Within ωB97M-V/SMD//B3LYP-D4, the intermediate in the aqueous cleavage of the Mo-O bond of MoO2(OH)-OMoO2OH (a cluster model of MoO3) by HF2⁻ with NH4⁺ (3 further explicit waters, etchant at 1 mol/L, its parts already together, a path on which the metal first binds the new group; at this point: with the bond whole and a new group other than water on the metal) is found to have a Mo-F Wiberg bond order (new bond) of 0.56.